Simulation summary

Task: estimate the DFT-r2SCAN result for Rb2LiZnF6 (space group R-3m).
Answer: orbital-resolved DOS at EF for Zn 3d (eV⁻¹ per Zn atom) 1.80 and orbital-resolved DOS at EF for F 2p (eV⁻¹ per F atom) 0.92